the transition state of the gas-phase abstraction Ni(tmeda)Cl2 + H → Ni(CH3N(CH3)CH2CHN(CH3)CH3)Cl2 + H2, doublet path; tmeda: tetramethylethylenediamine by ωB97X-D3(BJ) (remark: spin-contaminated) => distance between the C and H atoms of the bond being broken 1.95 Å, MBO(C–H) for the breaking bond 0.20, incipient H–H bond length 0.82 Å, Mayer bond order of the forming H-H bond 0.69
reactant complex of the gas-phase abstraction Ru(cymene)(chd) + H → Ru(cyclo[C(C(CH3)2)CHCHC(CH3)CHCH])(chd) + H2, doublet; chd: 1,3-cyclohexadiene, cymene: p-cymene by ωB97X-D3(BJ) => C–H distance (bond broken in the reaction) 1.10 Å, C–H Mayer BO (bond cleaved in the reaction) 0.93, H–H distance (bond formed in the reaction) 3.94 Å, H–H Mayer bond order (bond formed in the reaction) 0.00
gaseous CH3NCNCH3 by PBE0-D3(BJ) => C-H interatomic distance 1.09 Å, shortest C-N distance 1.210 Å, length of the longest C-N bond 1.44 Å
gas-phase oxidative addition RhCp(CO) + CH4 → RhH(CH3)Cp(CO) by ωB97X-D3(BJ) => d(C–H) of the broken bond in the product 2.36 Å, Mayer bond order between the formerly bonded C and H atoms in the product 0.05, r_Rh–C (new bond, product geometry) 2.08 Å, product Mayer bond order for the newly created Rh–C bond 0.96, r_Rh–H (new bond, product geometry) 1.54 Å, product Mayer bond order for the newly created Rh–H bond 0.86
the transition state of the gas-phase abstraction SiCl(CH3)3 + H → SiCl(CH2)(CH3)2 + H2, doublet path by ωB97X-D3(BJ) => distance between the C and H atoms of the bond being broken 1.38 Å, MBO(C–H) for the breaking bond 0.44, incipient H–H bond length 0.94 Å, Mayer bond order of the forming H-H bond 0.52
the gas-phase oxidative addition Ni(CO)3 + CH4 → NiH(CH3)(CO)3 by ωB97X-D3(BJ) (remark: a species has a lower, rearranged form; the path may end in a higher isomer of the product) => d(C–H) of the broken bond in the product 3.49 Å, Mayer bond order between the formerly bonded C and H atoms in the product 0.11, r_Ni–C (new bond, product geometry) 2.00 Å, product Mayer bond order for the newly created Ni–C bond 0.82, r_Ni–H (new bond, product geometry) 1.48 Å, product Mayer bond order for the newly created Ni–H bond 0.69
gaseous CHFCl2⁻, doublet, in loosely held pieces, anion of: dichlorofluoromethane by ωB97X-D3(BJ) => carbon–hydrogen distance 1.105 Å, carbon–fluorine distance 1.345 Å, shortest C–Cl distance 1.725 Å
transition state of the gas-phase abstraction Ir(EtCp)(cod) + OH → Ir(cyclo[CH2CH2CHCHCH2CHCHCH])(EtCp) + H2O, doublet path; cod: 1,5-cyclooctadiene by ωB97X-D3(BJ) => distance between the C and H atoms of the bond being broken 1.18 Å, MBO(C–H) for the breaking bond 0.74, forming O–H bond length 1.43 Å, Mayer bond order of the incipient O···H bond 0.28
the reactant complex of the gas-phase abstraction Cu(dmap)2 + H → Cu(CH3N(CH2)CH2CH(CH3)O)(dmap) + H2, singlet; dmap: 1-dimethylamino-2-propoxide by ωB97X-D3(BJ) => C–H distance (bond broken in the reaction) 1.10 Å, C–H Mayer BO (bond cleaved in the reaction) 0.95, H–H distance (bond formed in the reaction) 2.31 Å, H–H Mayer bond order (bond formed in the reaction) 0.00
gas-phase abstraction Ir(MeCp)(cod) + OH → Ir(cyclo[CH2CH2CHCHCH2CHCHCH])(MeCp) + H2O, cod: 1,5-cyclooctadiene by ωB97X-D3(BJ) => reacting C-H bond length in reactant 1 1.11 Å, C-H Mayer BO (reacting bond, reactant 1) 0.93, atomic charge of Ir in the first reactant from Hirshfeld population analysis 0.19 e, Hirshfeld partial charge on C at the reaction center of the first reactant -0.08 e
reactant complex of the gas-phase abstraction Ru(EtCp)(dmpd) + OH → Ru(cyclo[C(CH2CH2)CHCHCHCH])(dmpd) + H2O, doublet; dmpd: 2,4-dimethylpentadienyl by ωB97X-D3(BJ) => C–H distance (bond broken in the reaction) 1.10 Å, C–H Mayer BO (bond cleaved in the reaction) 0.96, oxygen–hydrogen distance for the bond that the reaction forms 3.06 Å, MBO(O–H) for the bond formed during the reaction 0.00
reactant complex of the gas-phase abstraction Mo(N(CH3)2)4 + H → Mo(CH3NCH2)(N(CH3)2)3 + H2, multiplicity: doublet by ωB97X-D3(BJ) => C–H distance (bond broken in the reaction) 1.10 Å, C–H Mayer BO (bond cleaved in the reaction) 0.95, H–H distance (bond formed in the reaction) 2.03 Å, H–H Mayer bond order (bond formed in the reaction) 0.00